Computed values

Crystal & Symmetry & Functional & Remark & Result \\
\hline
CdNa2Br4 & Cmmm & r²SCAN & doubtful & hole mass (harmonic mean over directions) 2.065 m_e \\
MgHfO3 (magnesium hafnate) & R-3 & LDA & doubtful & hole mass (harmonic mean over directions) 2.058 m_e \\
As2SSe2 & R-3m & rVV10 & doubtful: the gap is so narrow that the bands may be inverted & hole mass (harmonic mean over directions) 0.201 m_e \\
Ba4O3F2 & C2/m & r²SCAN & doubtful: two programs disagree under PBEsol & hole mass (harmonic mean over directions) 3.416 m_e \\
Al4Ga2PNAs4 & Cm & LAK & doubtful & hole mass (harmonic mean over directions) 0.286 m_e \\
Zn3CdS3Te & P3m1 & r²SCAN & - & hole mass (harmonic mean over directions) 0.318 m_e \\
AlGaIn2S4 & I-4 & LDA & - & hole mass (harmonic mean over directions) 0.455 m_e \\
Ag2LaKI6 & R3 & TASK & doubtful & hole mass (harmonic mean over directions) 1.141 m_e \\
MgCd4S5 & I-4m2 & MGGAC & - & hole mass (harmonic mean over directions) 0.558 m_e \\
KGaO2 (potassium metagallate) & I-42d & LDA & - & hole mass (harmonic mean over directions) 1.691 m_e; shear modulus (Hill average) 29.45 GPa; Young's modulus (Hill average) 78.24 GPa; elastic constant C11 173.1 GPa; elastic constant C12 55.97 GPa \\
Zn2BeMgO4 & I-42m & r²SCAN & - & hole mass (harmonic mean over directions) 0.927 m_e \\
Sr4Ca2P3At3 & C2/m & r²SCAN & - & hole mass (harmonic mean over directions) 0.707 m_e; highest zone-centre vibration of the computed cell 255.8 cm⁻¹; energy of mixing from Sr2PAt and Ca2PAt in the R-3m structure 5.520 meV/atom \\